| formula | symmetry | theory | remark | alloy formation enthalpy from the C2/m parent compounds Sc2Si2O7 and Ga2Si2O7 [meV per atom] |
|---|---|---|---|---|
| ScGaSi2O7 | C2 | SevenNet-l3i5 (machine-learned potential) | doubtful: the cell and its end members may not have kept one structure | 8.690 |